Computed values

compound; symmetry; case; functional; remark; result
NpB12; Fm-3m; -; HSE06 hybrid DFT; -; net magnetization 0.2 Bohr magnetons per atom
γ-germanium nitride; -; beryllium-on-germanium substitution (Be_Ge) (6-fold site), 1 in 12; GGA-PBEsol; -; substitutional energy 0.9 eV
Au5Zn2Ga2; C2/m; (100) surface, 13.8 Å film; GGA-PBEsol; -; "⟨dNN⟩ 2.573 Å; separation of the film's two opposite outermost atomic planes 12.07 Å; minimum nearest-neighbour distance 2.512 Å"
Cr3N; P6322; (11-20) surface, 11.5 Å film; DFT-LDA; doubtful: it includes the strain energy of another functional's geometry; surface energy 3.5 J/m²
scandium gold germanide (Sc₄Au₃Ge); R-3m, no. 166; (10-10) surface, 5.5 Å film; r2SCAN meta-GGA; -; electronic density of states near the Fermi level (within about 0.2 eV) 0.659 states/eV per atom
Ga3BNAs3; Cm; (010) surface, 5.5 Å film; r²SCAN+rVV10; -; EA 4.8 eV
strontium lanthanum silicide (SrLaSi₃); Cmcm, no. 63; neutral silicon vacancy (V_Si) (site 2 of 3), 30-atom cell; r2SCAN meta-GGA; -; "average outward displacement of the defect's nearest neighbors -0.208 Å; maximum host-atom displacement Δr_max 0.229 Å"
francium gallium phosphide (FrGaP); Immm, no. 71; neutral francium vacancy (V_Fr), 30-atom cell, from the pure elements; r²SCAN+SOC; -; energy of formation 1.7 eV